1. CdO, (101) slab, approximately 10 Å thick: HISS electron affinity 4.32 eV
2. BaAg2SiSe2Te2 (110) [#42], film 10.9 angstroms in thickness: PBEsol+SOC electron affinity 3.79 eV
3. UO2F2, sulfur atom occupying a fluorine lattice site in a sheet, 1 out of 14: BEEF-vdW (remark: doubtful: the result may have an error that comes from the set-up or the analysis) electron affinity 8.21 eV
4. Cu2SnSSe2 (110) [#36], film 5.9 angstroms in thickness: DFT-r2SCAN electron affinity 4.57 eV